Calculated properties

With DFT (PBEsol), we obtain for the ZnGeN₂(112̄0) surface (R3m, No. 160) (t_film = 6.4 Å) a mean distance to the closest neighbouring atom of 1.838 Å, a separation of the film's two opposite outermost atomic planes of 5.316 Å and a shortest interatomic contact of 1.746 Å. With r2SCAN meta-GGA, we obtain for the orthorhombic Ca₂Ge(0 1 0) surface (t_film = 4.8 Å) a mean distance to the closest neighbouring atom of 2.877 Å, a separation of the film's two opposite outermost atomic planes of 2.582 Å and a shortest interatomic contact of 2.876 Å. Calculations on the B₄N₂PAs(112̄0) surface (P3m1, No. 156) (t_film = 5.9 Å) with DFT (PBE) (remark: doubtful: the cells may differ in a second way, such as a distortion that only some of them made, so their differences needn't come from the stated change) yield a mean distance to the closest neighbouring atom of 1.585 Å, a separation of the film's two opposite outermost atomic planes of 8.308 Å and a shortest interatomic contact of 1.464 Å. Calculations on the SnAuNi₂(1 1 0) surface (Fm3̄m, No. 225) (t_film = 4.4 Å) with DFT (PBE) yield a mean distance to the closest neighbouring atom of 2.621 Å, a separation of the film's two opposite outermost atomic planes of 2.667 Å and a shortest interatomic contact of 2.620 Å.